Computed values

At the PBEsol ΔSCF on r2SCAN+rVV10 geometries level, a C atom (in C8H21HfN2O; bonded to 2 H, N and C; one of 4 alike) of the adsorbed product of the step O-Hf(NEt2)3* + H2O → O-Hf(NEt2)2(OH)* + HNEt2 (earlier: Hf(NEt2)4 binds at O-H and loses NEt2 as HNEt2) on hydroxylated α-cristobalite SiO2(101) (single silanols, 4.9 OH/nm²) (coverage 0.61 per nm²) (remark: its lab check passed, but had no case like this; the product may have lower forms) shows a C 1s binding energy (referenced to the vacuum level of the adsorbate-free surface, calibrated to one measured line) of 290.55 eV.
At the optB88-vdW//rev-vdW-DF2 level, the reaction CH3N* → CH3* + N* on Co/Si-terminated CoSi(100) (remark: not checked against measurements) shows a Δ_rE for separately adsorbed species of 0.37 eV.
According to r2SCAN+rVV10, Sn adatom on free-standing single-layer 1H-MoS2 with a 21.8° tilt boundary of 5- and 7-fold rings containing S-S bonds (where it lands) (remark: this method missed its lab check) has a normal distance to the central plane of the 2D layer of 3.25 Å.
According to r2SCAN ΔSCF on r2SCAN+rVV10 geometries, a surface O atom (bonded to H and Al, and to B of the adsorbate; donating an H bond to O; 0.6 Å above the adsorbate-free surface's top heavy atom) beside intact adsorbed BBr3 on surface-hydroxylated (0001) α-Al2O3 (areal density of bridging OH = 15.3 nm⁻²) (coverage 0.73 per nm²) (remark: its lab check passed, but had no case like this; a bond of the surface opens) has an O 1s binding energy (referenced to the vacuum level of the adsorbate-free surface, calibrated to one measured line) of 536.90 eV, an oxygen 1s core-electron binding energy shift (ΔCEBE) from the same level in the substrate of 2.66 eV, an initial-state contribution to the O 1s core-level shift relative to the substrate peak of 2.31 eV and a final-state term of ΔE_B(O 1s) relative to the substrate peak of 0.35 eV.
According to HSE06 on r2SCAN geometries, an O atom (bonded to 1 Ga and 3 Zn; 3.43 Å from the defect) at an O vacancy holding one H (charge +1; as H on metal; the missing O was bonded to 2 In and 2 Zn; nearest metals Zn at 2.0 Å, In at 2.2 Å, Zn at 2.2 Å, In at 2.3 Å and Ga at 3.7 Å) in amorphous InGaZnO_x (In/Ga/Zn molar ratio 5/1/6) (remark: such values missed their lab check; a learned potential made the glass) has a ¹⁷O C_Q of -3.06 MHz.
At the rev-vdW-DF2 level, one In atom filling a monovacancy 3.8 Å beneath the Ir(100) surface (remark: the real surface reconstructs, unlike this one) shows an In z-coordinate relative to the top atoms of the clean slab (positive towards vacuum) of -3.75 Å, an off-site displacement of In of 0.02 Å, a nearest In–Ir separation of 2.78 Å, a Bader charge on In of 0.86 e and a largest atomic displacement in the host lattice of 0.08 Å.
At the transition-state theory on optB88-vdW//r2SCAN+rVV10 level, RuO4 adsorbed on a full inhibitor layer of 1,3-dimethylimidazol-2-ylidene (bound by IMe → C5H7N2* + ½ H2; 3.4 per nm²), less one molecule per cell, on TiN(100) (clean surface) (1.78 nm² cell, gas at 10 Pa) (remark: not checked against measurements; its electronic state is in doubt; with estimated vibrations) shows a log10 of the equilibrium fractional coverage by the intact molecule at 250 °C, ignoring reactions of 0.0.
According to r²SCAN, O diffusing along the (11-22)[1-100] STGB of hcp Ru (remark: this method missed its lab check) has an E_seg relative to the most stable bulk Ru site (negative = bound) of -0.67 eV.
At the PBE0-D3(BJ)//ωB97X-D3(BJ) level, the gas-phase ion-pair formation e⁻ + Rh(hfac)(C2H4) → Rh(hfac)⁻ + C2H4⁺ + e⁻ (hfac: hexafluoroacetylacetonato) (remark: not checked against measurements) shows a thermochemical threshold E_th(0 K) of 10.34 eV.
At the DD-RSH-CAM level, a Mn-on-C substitution in 4H-silicon carbide (P6$_3$mc) (at the 2a Wyckoff position with 4 Si nearest neighbours, average distance 1.89 Å) (remark: this method missed its lab check on levels) shows an emission FWHM at 300 K for hole capture in charge state +1 of 0.46 eV.
According to rev-vdW-DF2, H atom transfer from adsorbed CH2CHCCH to the Al-terminated Al3Ta(110) surface, leaving CH2CHCC* (remark: this method missed its lab check) has an energy barrier for the surface reaction from the adsorbed initial state of 1.22 eV and an E_a,app (from the gas-phase reactant) of -0.93 eV.
According to rev-vdW-DF2, a 2-atom Co cluster on Si(111), with one CH3 on each top Si atom (lowest form found, unreacted with the surface) (remark: the same calculation in r2SCAN+rVV10 missed its lab check; may include a change of the surface itself; an atom lies within the surface; a much lower form may have been missed; the flat form isn't level) has a ΔE per atom relative to bulk metal of 1.33 eV and an average binding energy per atom of the supported cluster, free-atom reference (positive = bound) of 3.84 eV.
At the r²SCAN level, RuAl (Pm-3m) (under a constant hydrostatic pressure of 8 GPa, in tension along [111], other stresses relaxed, stress and strain counted from the hydrostatic state) (remark: run without spin, though a magnetic state lies lower at the highest stress) shows a lateral strain ε_lat parallel to [1-10] at 1% axial extension of -0.3 %, a lateral strain ε_lat parallel to [1-10] at 2.5% axial extension of -0.6 %, a lateral strain ε_lat parallel to [1-10] at 5% axial extension of -1.3 %, a lateral strain ε_lat parallel to [1-10] at 7.5% axial extension of -1.9 %, a lateral strain ε_lat parallel to [1-10] at 10% axial extension of -2.5 % and a lateral strain ε_lat parallel to [1-10] at 12.5% axial extension of -3.1 %.
According to RPBE//rev-vdW-DF2, OH/PtSi(011), Si-terminated (axes b < a < c) (1.58 nm² cell) (remark: not checked against measurements) has a mean reaction energy per adsorbate for forming the adlayer from H2O(g) and H2(g), at 0.6 nm⁻² of -1.21 eV and a mean reaction energy per adsorbate for forming the adlayer from H2O(g) and H2(g), at 5.1 nm⁻² of -1.28 eV.
According to HSE06 ΔSCF, a Si atom (bonded to 4 O at 1.61 to 1.65 Å; 2.8 Å from the defect's centre; 2.1 Å into the amorphous SiO2 from the interface at the C face (000-1) of 4H-SiC) at interstitial O (charge 0; 0.5 Å into the 4H-SiC from the interface at the C face (000-1) of 4H-SiC) in a stack of nitrided SiO2 on the polar faces of 4H-SiC (remark: atoms' shifts narrowly missed their lab check; one small model of the interface; a lower structure may be missing; the frozen core made Si's shifts 12% too large in test molecules; includes this model's interface dipole) has an E_B(Si 2p) − ⟨E_B⟩(Si 2p inside defect-free 4H-SiC) of 2.30 eV.
At the RPBE//rev-vdW-DF2 level, AlHCl2(ads) → AlHCl(ads) + Cl(ads) on Al-terminated γ-TiAl(110) shows an energy barrier for the surface reaction from the adsorbed initial state of 0.38 eV and an E_a,app (from the gas-phase reactant) of -0.96 eV.